Formula	Symmetry	Case	Method	Remark	Isotropic hf interaction constant a of ⁶⁹Ga [MHz]	Anisotropic part (A∥ − a_iso)/2 of the ⁶⁹Ga hyperfine interaction [MHz]
wurtzite GaN	P63mc	Sc on Ga's site next to interstitial N, charge +2, spin 1/2, about Cs symmetry, nucleus: Ga with 4 N at 1.92 to 1.97 Å, 4.68 Å from the atom with the most spin, mean of 2 alike	r²SCAN on HSE06 geometries	the isotropic part lacks core polarization; in a test radical the isotropic part was over 25% off the all-electron value	4.28	0.91
beta-Ga2O3	-	Sn-for-Ga substitution neighboring a Li-for-Ga substitution, charge 0, spin 1/2, on the Ga site with 6 O at a mean 2.00 Å and the Ga site with 6 O at a mean 2.00 Å, about C1 symmetry, nucleus: Ga with 4 O at 1.80 to 1.88 Å, 3.31 Å from the atom with the most spin	DD-PBE0 on HSE06 geometries	the isotropic part lacks core polarization	-5.51	0.47